{"compound": "the reaction CO* → C* + O* on Ir(111) precovered with 7.8 CO per nm²", "system": "1.03 nm² cell", "method": "RPBE//rev-vdW-DF2", "remark": "not checked against measurements; the layer rearranges into a higher form than its reference, and a lower one may exist", "ΔrE for separately adsorbed species [eV]": 1.81}